| crystal | space group | system | method | density of states within about 0.4 eV of the Fermi energy [states/eV per atom] |
|---|---|---|---|---|
| La3Rh2AgIn3 intermetallic | No. 157 | neutral La antisite on the In site (La(In)), calculated in a cell of 27 atoms | HSEsol | 0.510 |
| Au8In3 | C2/m | Cd substituting for In (next to 11 Au and 1 In), 1 in 9 | HSE12 | 0.223 |
| Pd4Te | Fdd2 | - | DFT-r2SCAN | 0.628 |
| Au7Ag3 intermetallic | No. 2 | neutral Ag antisite on the Au site (Ag(Au)) (site 1 of 4), calculated in a cell of 30 atoms | DFT-HSE06 | 0.216 |
| Ca2Au3Zn4Sn intermetallic | No. 21 | - | r2SCAN+rVV10 | 0.381 |
| Zr5Pb3 | P63/mcm | neutral H interstitial, 32-atom cell | vdW-DF-C09 | 0.766 |
| nickel silicide Ni3Si4 | No. 12 | - | DFT-PBEsol | 0.320 |
| CaCu2Al | R-3m | neutral Cu interstitial, 32-atom cell | HISS | 0.326 |
| antiperovskite Ca3GeN | - | neutral N vacancy (V(N)), calculated in a cell of 35 atoms | HSEsol | 0.503 |
| hafnium vanadium carbide Hf2V2C3 | No. 12 | Zr replacing Hf (Zr(Hf)), 1/10 substitution | r2SCAN+SOC | 0.393 |
| ordered Pd4Te0.5Se0.5 | No. 5 | - | DFT-r2SCAN | 0.692 |
| InSb2Te4 | - | freestanding sheet | DFT-HSE06 | 0.329 |
| Sc6SbAs3S2 | No. 2 | - | HISS | 0.252 |
| Zr2Ni2GeSb | No. 43 | Ta replacing Zr (Ta(Zr)), 1/8 substitution | DFT-PBEsol | 0.466 |
| Sb3Se4 | No. 166 | - | BEEF-vdW | 0.411 |
| yttrium gallium telluride Y2GaTe | No. 166 | Lu replacing Y (Lu(Y)), 1/14 substitution | DFT-HSE06 | 0.336 |